Relaxed structures from a DFT study of [CH3][N]1[Si]2[N]([CH3])[C]12[CH3] adsorbed on Ni/Si-terminated NiSi(010) (axes b < a < c)

They can include metastable forms and reference structures, such as a clean host or a free molecule. Learned potentials proposed many of the starting structures, and made any amorphous part.

A slab (C4H9N2Ni40Si41), relaxed in rev-vdW-DF2 with the first 32 atoms held:
96
Lattice="11.2008 0 0 -5.6004 10.3126 0 0 0 25" pbc="T T F"
Ni 1.742 0.04 6
Ni 7.342 0.04 6
Si -0.473 0.931 6
Si 5.128 0.931 6
Ni 1.058 2.618 6
Ni 6.659 2.618 6
Si 3.273 3.509 6
Si 8.873 3.509 6
Ni 1.742 5.196 6
Ni 7.343 5.196 6
Si -0.473 6.087 6
Si 5.128 6.087 6
Ni 1.058 7.774 6
Ni 6.659 7.774 6
Si -2.328 8.666 6
Si 3.273 8.666 6
Si 2.328 1.647 7.682
Si 7.928 1.647 7.682
Ni -1.058 2.538 7.682
Ni 4.542 2.538 7.682
Si 0.473 4.225 7.682
Si 6.073 4.225 7.682
Ni -1.742 5.117 7.682
Ni 3.858 5.117 7.682
Si -3.273 6.803 7.682
Si 2.328 6.803 7.682
Ni -1.058 7.695 7.682
Ni 4.542 7.695 7.682
Si 0.473 9.382 7.682
Si 6.073 9.382 7.682
Ni -1.742 10.273 7.682
Ni 3.858 10.273 7.682
Si -0.451 0.927 9.341
Ni 6.645 2.629 9.333
Si 8.858 3.532 9.335
Si 5.135 6.084 9.349
Ni 6.659 7.781 9.344
Si 3.254 8.668 9.335
Ni 1.744 0.048 9.359
Ni 7.333 0.049 9.36
Si 5.11 0.94 9.358
Ni 1.06 2.631 9.362
Si 3.26 3.519 9.35
Ni 1.753 5.212 9.366
Ni 7.342 5.214 9.37
Si -0.455 6.097 9.354
Ni 1.071 7.79 9.399
Si -2.337 8.678 9.35
Si 7.946 1.657 11.003
Ni 4.494 2.539 11.028
Ni -1.069 2.552 10.971
Si 0.476 4.225 11.044
Si 6.07 4.176 11.019
Ni -1.701 5.133 11.04
Ni -1.067 7.712 11.021
Ni 4.532 7.681 10.987
Si 6.062 9.345 11.027
Si 0.43 9.422 11.04
Ni 3.868 10.268 10.998
Si 2.286 1.612 11.082
Ni 3.878 5.116 11.054
Si -3.262 6.821 11.056
Si 2.376 6.815 11.086
Ni -1.763 10.284 11.059
Ni 7.396 5.175 12.532
Ni 1.645 0.021 12.64
Ni 7.3 0.139 12.557
Ni 1.006 2.635 12.598
Ni 6.683 2.641 12.572
Ni 1.744 5.232 12.597
Si 5.308 5.99 12.61
Ni 1.079 7.868 12.552
Si -0.498 0.937 12.658
Si 5.164 0.953 12.707
Si 8.842 3.436 12.677
Si 3.156 3.459 12.68
Si -0.362 6.114 12.655
Ni 6.656 7.795 12.724
Si -2.408 8.643 12.662
Si 3.216 8.786 12.733
Si 5.091 8.484 14.159
H 2.666 6.384 15.334
H 0.885 0.779 15.379
H 4.143 5.402 15.451
N 4.448 7.465 15.62
N 5.327 9.416 15.744
C 3.638 6.295 15.85
C 0.395 0.285 16.231
C 4.759 8.44 16.472
H -0.313 1.005 16.674
H 3.452 6.144 16.924
H 1.173 0.038 16.974
C 4.518 8.487 17.94
H 3.603 9.063 18.151
H 4.398 7.481 18.36
H 5.352 8.991 18.446

A slab (C4H9N2Ni40Si41), relaxed in rev-vdW-DF2 with the first 32 atoms held:
96
Lattice="11.2008 0 0 -5.6004 10.3126 0 0 0 25" pbc="T T F"
Ni 1.742 0.04 6
Ni 7.342 0.04 6
Si -0.473 0.931 6
Si 5.128 0.931 6
Ni 1.058 2.618 6
Ni 6.659 2.618 6
Si 3.273 3.509 6
Si 8.873 3.509 6
Ni 1.742 5.196 6
Ni 7.343 5.196 6
Si -0.473 6.087 6
Si 5.128 6.087 6
Ni 1.058 7.774 6
Ni 6.659 7.774 6
Si -2.328 8.666 6
Si 3.273 8.666 6
Si 2.328 1.647 7.682
Si 7.928 1.647 7.682
Ni -1.058 2.538 7.682
Ni 4.542 2.538 7.682
Si 0.473 4.225 7.682
Si 6.073 4.225 7.682
Ni -1.742 5.117 7.682
Ni 3.858 5.117 7.682
Si -3.273 6.803 7.682
Si 2.328 6.803 7.682
Ni -1.058 7.695 7.682
Ni 4.542 7.695 7.682
Si 0.473 9.382 7.682
Si 6.073 9.382 7.682
Ni -1.742 10.273 7.682
Ni 3.858 10.273 7.682
Si 5.135 0.927 9.348
Ni 6.659 2.625 9.344
Si 3.254 3.511 9.335
Si 8.864 3.521 9.35
Si 5.149 6.082 9.341
Ni 1.044 7.785 9.333
Si -2.341 8.675 9.35
Si 3.258 8.688 9.335
Ni 1.753 0.056 9.366
Ni 7.342 0.058 9.37
Si -0.456 0.94 9.354
Ni 1.071 2.633 9.399
Ni 1.733 5.205 9.36
Ni 7.344 5.204 9.359
Si -0.49 6.096 9.358
Ni 6.66 7.787 9.362
Ni 4.532 2.524 10.986
Ni -1.068 2.556 11.021
Si 6.062 4.188 11.029
Si 0.43 4.265 11.039
Ni 3.868 5.111 10.999
Si 2.345 6.813 11.003
Ni -1.107 7.695 11.028
Ni 4.532 7.708 10.97
Si 0.469 9.332 11.019
Si 6.075 9.381 11.043
Ni 3.898 10.289 11.039
Si 2.376 1.659 11.086
Si 7.938 1.665 11.057
Ni -1.763 5.128 11.059
Si -3.315 6.769 11.082
Ni -1.722 10.272 11.053
Ni 7.396 0.018 12.531
Ni 1.744 0.075 12.596
Si 5.308 0.832 12.61
Ni 1.077 2.711 12.551
Ni 7.245 5.178 12.641
Ni 1.7 5.294 12.557
Ni 1.083 7.796 12.573
Ni 6.606 7.792 12.598
Si -0.363 0.957 12.655
Ni 6.655 2.638 12.726
Si 8.791 3.487 12.663
Si 3.214 3.627 12.732
Si -0.436 6.109 12.706
Si 5.103 6.094 12.658
Si -2.444 8.616 12.679
Si 3.243 8.591 12.677
Si 5.083 3.312 14.16
H 2.652 1.206 15.322
H 4.131 0.228 15.446
H 6.461 5.925 15.393
N 4.431 2.292 15.617
N 5.303 4.246 15.747
C 3.622 1.12 15.844
C 5.95 5.439 16.237
C 4.728 3.271 16.47
H 5.224 6.161 16.649
H 3.432 0.968 16.916
H 6.706 5.207 17.005
C 4.462 3.321 17.933
H 3.524 3.867 18.124
H 4.369 2.315 18.359
H 5.269 3.857 18.449

A slab (C4H9N2Ni40Si41), relaxed in rev-vdW-DF2 with the first 32 atoms held:
96
Lattice="11.2008 0 0 -5.6004 10.3126 0 0 0 25" pbc="T T F"
Ni 1.742 0.04 6
Ni 7.342 0.04 6
Si -0.473 0.931 6
Si 5.128 0.931 6
Ni 1.058 2.618 6
Ni 6.659 2.618 6
Si 3.273 3.509 6
Si 8.873 3.509 6
Ni 1.742 5.196 6
Ni 7.343 5.196 6
Si -0.473 6.087 6
Si 5.128 6.087 6
Ni 1.058 7.774 6
Ni 6.659 7.774 6
Si -2.328 8.666 6
Si 3.273 8.666 6
Si 2.328 1.647 7.682
Si 7.928 1.647 7.682
Ni -1.058 2.538 7.682
Ni 4.542 2.538 7.682
Si 0.473 4.225 7.682
Si 6.073 4.225 7.682
Ni -1.742 5.117 7.682
Ni 3.858 5.117 7.682
Si -3.273 6.803 7.682
Si 2.328 6.803 7.682
Ni -1.058 7.695 7.682
Ni 4.542 7.695 7.682
Si 0.473 9.382 7.682
Si 6.073 9.382 7.682
Ni -1.742 10.273 7.682
Ni 3.858 10.273 7.682
Si 5.181 0.912 9.318
Si 3.248 3.554 9.314
Ni 1.742 5.241 9.325
Si -2.346 8.66 9.333
Ni 1.729 0.023 9.369
Ni 7.366 0.04 9.361
Si -0.487 0.927 9.377
Ni 1.046 2.635 9.404
Ni 6.693 2.633 9.381
Si 8.874 3.533 9.351
Ni 7.344 5.218 9.368
Si -0.49 6.1 9.36
Si 5.104 6.109 9.36
Ni 1.059 7.781 9.376
Ni 6.646 7.784 9.352
Si 3.271 8.668 9.365
Si 2.478 1.61 10.911
Ni 4.588 2.545 10.881
Ni -1.085 2.556 11.027
Si 0.438 4.323 10.983
Si 6.028 4.282 11.007
Si -3.266 6.821 11.034
Ni -1.081 7.71 11.007
Si 0.478 9.369 11.044
Ni -1.69 10.237 11.003
Si 7.958 1.621 11.058
Ni -1.722 5.13 11.116
Ni 3.833 5.13 11.059
Si 2.252 6.728 11.13
Ni 4.483 7.684 11.053
Si 6.016 9.364 11.056
Ni 3.874 10.272 11.116
Ni 1.128 2.652 12.275
Ni 1.731 0.112 12.488
Ni 6.611 2.68 12.483
Ni 7.293 0.089 12.598
Si 3.29 3.41 12.608
Si 8.742 3.483 12.641
Ni 7.311 5.252 12.551
Ni 1.011 7.806 12.626
Ni 6.661 7.81 12.58
Si 5.15 0.959 12.667
Si 5.184 6.081 12.705
Si 3.133 8.644 12.664
Si -2.416 8.668 12.679
Si -0.405 1.048 12.764
Ni 1.62 5.095 12.812
Si -0.491 6.158 12.754
Si 0.357 3.679 14.11
N -1.526 3.198 14.242
C 10.217 1.792 14.589
H 1.556 0.624 14.935
H 8.351 0.79 14.989
H -2.388 4.908 15.138
N 0.262 2.285 15.197
C 8.966 3.847 15.386
C 9.331 0.945 15.47
H 7.984 3.376 15.534
H 4.186 10.263 15.597
C 1.26 1.376 15.704
H 2.16 1.942 15.982
H -1.629 3.769 16.299
H 9.179 1.389 16.466
H 0.894 0.834 16.591

A slab (C4H9N2Ni40Si41), relaxed in rev-vdW-DF2 with the first 32 atoms held:
96
Lattice="11.2008 0 0 -5.6004 10.3126 0 0 0 25" pbc="T T F"
Ni 1.742 0.04 6
Ni 7.342 0.04 6
Si -0.473 0.931 6
Si 5.128 0.931 6
Ni 1.058 2.618 6
Ni 6.659 2.618 6
Si 3.273 3.509 6
Si 8.873 3.509 6
Ni 1.742 5.196 6
Ni 7.343 5.196 6
Si -0.473 6.087 6
Si 5.128 6.087 6
Ni 1.058 7.774 6
Ni 6.659 7.774 6
Si -2.328 8.666 6
Si 3.273 8.666 6
Si 2.328 1.647 7.682
Si 7.928 1.647 7.682
Ni -1.058 2.538 7.682
Ni 4.542 2.538 7.682
Si 0.473 4.225 7.682
Si 6.073 4.225 7.682
Ni -1.742 5.117 7.682
Ni 3.858 5.117 7.682
Si -3.273 6.803 7.682
Si 2.328 6.803 7.682
Ni -1.058 7.695 7.682
Ni 4.542 7.695 7.682
Si 0.473 9.382 7.682
Si 6.073 9.382 7.682
Ni -1.742 10.273 7.682
Ni 3.858 10.273 7.682
Si 8.868 3.497 9.344
Ni 1.754 5.201 9.335
Si -0.444 6.092 9.323
Ni 1.036 7.805 9.323
Si 3.26 8.678 9.345
Ni 1.742 0.047 9.37
Ni 7.343 0.055 9.378
Si -0.456 0.924 9.351
Si 5.131 0.969 9.363
Ni 1.068 2.63 9.354
Ni 6.659 2.647 9.382
Si 3.275 3.512 9.355
Ni 7.342 5.184 9.383
Si 5.143 6.078 9.358
Ni 6.658 7.775 9.373
Si -2.327 8.681 9.352
Si 2.321 1.655 11.049
Si 7.975 1.654 11.032
Ni -1.036 2.53 10.999
Ni -1.669 5.091 10.965
Ni 3.855 5.128 11.007
Si -3.208 6.764 10.983
Si 2.284 6.819 10.973
Ni -1.076 7.686 11.016
Ni 4.502 7.662 10.989
Si 6.046 9.348 11.047
Si 0.445 9.374 11.04
Ni -1.733 10.304 11.03
Ni 3.887 10.26 11.049
Ni 4.53 2.589 11.075
Si 0.522 4.237 11.055
Si 6.037 4.317 11.135
Ni 6.689 7.683 12.506
Ni 1.727 0.061 12.564
Ni 7.352 0.073 12.561
Si 5.251 0.943 12.628
Ni 1.028 2.655 12.602
Ni 6.729 2.687 12.564
Ni 7.543 5.205 12.585
Ni 1.851 5.293 12.65
Ni 1.019 7.804 12.563
Si -2.432 8.643 12.632
Si -0.408 0.903 12.704
Si 3.156 3.441 12.707
Si 8.93 3.447 12.712
Si -0.391 6.02 12.665
Si 3.177 8.638 12.72
Si 4.004 6.394 13.017
Si 6.065 5.929 14.064
H 6.294 2.836 15.05
H -4.689 8.927 15.304
N 5.836 4.801 15.544
N 6.118 6.921 15.653
H 4.704 3.036 15.827
C 5.748 3.393 15.833
C 6.023 8.302 16.064
H 4.974 8.636 16.153
C 5.885 5.831 16.394
H 6.211 3.148 16.802
H 6.533 8.468 17.026
C 5.673 5.799 17.866
H 4.642 6.114 18.096
H 5.819 4.789 18.267
H 6.355 6.495 18.372

A slab (C4H9N2Ni40Si41), relaxed in rev-vdW-DF2 with the first 32 atoms held:
96
Lattice="11.2008 0 0 -5.6004 10.3126 0 0 0 25" pbc="T T F"
Ni 1.742 0.04 6
Ni 7.342 0.04 6
Si -0.473 0.931 6
Si 5.128 0.931 6
Ni 1.058 2.618 6
Ni 6.659 2.618 6
Si 3.273 3.509 6
Si 8.873 3.509 6
Ni 1.742 5.196 6
Ni 7.343 5.196 6
Si -0.473 6.087 6
Si 5.128 6.087 6
Ni 1.058 7.774 6
Ni 6.659 7.774 6
Si -2.328 8.666 6
Si 3.273 8.666 6
Si 2.328 1.647 7.682
Si 7.928 1.647 7.682
Ni -1.058 2.538 7.682
Ni 4.542 2.538 7.682
Si 0.473 4.225 7.682
Si 6.073 4.225 7.682
Ni -1.742 5.117 7.682
Ni 3.858 5.117 7.682
Si -3.273 6.803 7.682
Si 2.328 6.803 7.682
Ni -1.058 7.695 7.682
Ni 4.542 7.695 7.682
Si 0.473 9.382 7.682
Si 6.073 9.382 7.682
Ni -1.742 10.273 7.682
Ni 3.858 10.273 7.682
Si 5.135 0.927 9.348
Ni 6.66 2.625 9.344
Si 3.254 3.511 9.335
Si 5.149 6.083 9.341
Ni 1.044 7.785 9.333
Si 3.258 8.688 9.335
Ni 1.753 0.055 9.366
Ni 7.343 0.057 9.37
Si -0.455 0.94 9.354
Ni 1.071 2.633 9.399
Si 8.864 3.522 9.35
Ni 1.733 5.205 9.36
Ni 7.344 5.204 9.359
Si -0.49 6.096 9.358
Ni 6.66 7.787 9.362
Si -2.341 8.675 9.35
Ni 4.532 2.525 10.987
Ni -1.067 2.556 11.021
Si 6.062 4.188 11.028
Si 0.431 4.265 11.04
Ni 3.868 5.111 10.999
Si 2.345 6.813 11.003
Ni -1.107 7.695 11.028
Ni 4.532 7.708 10.972
Si 0.469 9.332 11.019
Si 6.076 9.381 11.044
Ni 3.899 10.289 11.039
Si 2.376 1.659 11.086
Si 7.939 1.665 11.056
Ni -1.763 5.127 11.059
Si -3.315 6.769 11.082
Ni -1.722 10.272 11.054
Ni 7.396 0.018 12.531
Ni 1.744 0.075 12.596
Si 5.308 0.833 12.61
Ni 1.079 2.711 12.552
Ni 7.246 5.177 12.641
Ni 1.7 5.295 12.558
Ni 1.083 7.797 12.572
Ni 6.607 7.791 12.598
Si -0.361 0.958 12.655
Ni 6.656 2.637 12.723
Si 8.792 3.486 12.662
Si 3.216 3.628 12.734
Si -0.436 6.109 12.707
Si 5.103 6.092 12.66
Si -2.444 8.615 12.679
Si 3.242 8.592 12.677
Si 5.088 3.314 14.16
H 2.664 1.212 15.323
H 6.489 5.914 15.383
H 4.138 0.226 15.456
N 4.446 2.291 15.619
N 5.332 4.238 15.748
C 3.632 1.122 15.848
C 6.011 5.413 16.237
C 4.765 3.26 16.474
H 5.311 6.13 16.698
H 3.437 0.976 16.921
H 6.799 5.157 16.965
C 4.532 3.3 17.943
H 3.622 3.883 18.162
H 4.406 2.294 18.359
H 5.372 3.795 18.448

A slab (C4H9N2Ni40Si41), relaxed in rev-vdW-DF2 with the first 32 atoms held:
96
Lattice="11.2008 0 0 -5.6004 10.3126 0 0 0 25" pbc="T T F"
Ni 1.742 0.04 6
Ni 7.342 0.04 6
Si -0.473 0.931 6
Si 5.128 0.931 6
Ni 1.058 2.618 6
Ni 6.659 2.618 6
Si 3.273 3.509 6
Si 8.873 3.509 6
Ni 1.742 5.196 6
Ni 7.343 5.196 6
Si -0.473 6.087 6
Si 5.128 6.087 6
Ni 1.058 7.774 6
Ni 6.659 7.774 6
Si -2.328 8.666 6
Si 3.273 8.666 6
Si 2.328 1.647 7.682
Si 7.928 1.647 7.682
Ni -1.058 2.538 7.682
Ni 4.542 2.538 7.682
Si 0.473 4.225 7.682
Si 6.073 4.225 7.682
Ni -1.742 5.117 7.682
Ni 3.858 5.117 7.682
Si -3.273 6.803 7.682
Si 2.328 6.803 7.682
Ni -1.058 7.695 7.682
Ni 4.542 7.695 7.682
Si 0.473 9.382 7.682
Si 6.073 9.382 7.682
Ni -1.742 10.273 7.682
Ni 3.858 10.273 7.682
Ni 7.35 0.053 9.345
Si 5.16 0.941 9.33
Si 3.263 3.517 9.339
Ni 1.733 5.207 9.345
Si 5.156 6.088 9.319
Ni 6.666 7.787 9.344
Si -2.338 8.654 9.346
Si 3.253 8.683 9.331
Ni 1.737 0.042 9.371
Si -0.471 0.937 9.351
Ni 1.047 2.631 9.367
Ni 6.678 2.631 9.392
Si 8.887 3.519 9.366
Ni 7.365 5.205 9.38
Si -0.487 6.097 9.376
Ni 1.047 7.797 9.371
Ni 4.537 7.684 10.946
Si 2.38 1.648 10.998
Ni 4.542 2.529 11.006
Si 0.453 4.224 11.039
Si 6.023 4.253 11.013
Ni 3.868 5.131 10.982
Si 2.334 6.788 11.009
Si 6.045 9.373 11.042
Ni -1.727 10.261 10.961
Ni 3.878 10.268 11.04
Si 7.927 1.593 11.062
Ni -1.09 2.526 11.063
Ni -1.716 5.131 11.113
Si -3.261 6.817 11.055
Ni -1.071 7.726 11.06
Si 0.502 9.429 11.088
Ni 1.712 0.106 12.533
Ni 1.117 2.653 12.505
Ni 6.569 2.629 12.56
Si 8.756 3.468 12.636
Ni 1.769 5.221 12.56
Ni 7.305 5.216 12.552
Ni 1.093 7.82 12.565
Ni 6.641 7.813 12.584
Si 3.204 8.616 12.562
Si 5.11 0.854 12.677
Si -0.449 0.988 12.722
Si 3.236 3.494 12.665
Si -0.342 6.109 12.668
Si 5.167 6.077 12.669
Si -2.425 8.691 12.691
Ni 7.344 0.117 12.778
N 9.185 2.759 14.337
C 9.71 1.312 14.411
N 8.388 0.61 14.549
Si 7.339 2.133 14.63
H -0.399 3.973 15.02
H -2.03 4.682 15.173
C -1.45 3.753 15.272
H 3.288 8.991 15.306
H 0.362 1.688 15.46
H 10.973 0.029 15.586
C -0.548 1.082 15.584
H 1.612 9.517 15.557
C 2.656 9.859 15.558
H -1.522 3.408 16.313
H 10.202 1.311 16.561
H 2.912 10.209 16.571
